DFT results

| crystal | symmetry | method | E_form [eV atom⁻¹] |
|---|---|---|---|
| Nb2Co2In | P4/mbm | DFT (r2SCAN) | -0.08 |